Compound, Space group, Theory, Elastic Debye temperature [K]
Pt3Ag2Cu2, C2/m, r²SCAN, 241.4